Calculated properties

LaAuCuGa₂ (P4/nmm) / DFT-r2SCAN / density of states within about 0.2 eV of the Fermi energy 0.533 states/eV per atom
ZrTi3Si3Ge (Pm), +5.4% shear strain between [100] and [010] / vdW-DF3-opt1 / density of states within about 0.2 eV of the Fermi energy 0.405 states/eV per atom
Zr₃PbC (Cmcm) / TM / density of states within about 0.2 eV of the Fermi energy 0.489 states/eV per atom
Al₃AsSb₂ (Cm), in the unit cell of Ga₃AsSb₂ / DFT-HSE06 / density of states within about 0.2 eV of the Fermi energy 0.332 states/eV per atom
Hf2FeIn (P4/mmm) / WC / density of states within about 0.2 eV of the Fermi energy 0.726 states/eV per atom / mean carrier speed at the Fermi energy 3.221 10⁵ m/s / electron spin polarization in an energy window around EF 26.00 % / maximum spin magnetic moment on a single atom 0.907 μB
TiReAs₂ (Pmc2₁) / BLYP / density of states within about 0.2 eV of the Fermi energy 0.555 states/eV per atom
V₅Ta₃ (P4/mmm) / DFT-r2SCAN / density of states within about 0.2 eV of the Fermi energy 1.544 states/eV per atom
WNi₄Al₃ (I4/mmm), in the unit cell of WRu₄Al₃ / DFT-r2SCAN / density of states within about 0.2 eV of the Fermi energy 0.550 states/eV per atom